{"formula": "orthorhombic Cu2 Ge1 S1 Te2", "sg": "Imm2", "xc": "vdW-DF-cx", "near-Fermi-level density of states (DOS, window half-width ≈ 0.2 eV) [states/eV per atom]": 0.271}
{"formula": "Fe5Sn", "sg": "Cmmm", "xc": "DFT-LDA", "near-Fermi-level density of states (DOS, window half-width ≈ 0.2 eV) [states/eV per atom]": 1.079, "spin polarization near the Fermi level [%]": -33.32, "largest local spin magnetic moment μ_spin [μB]": 2.469}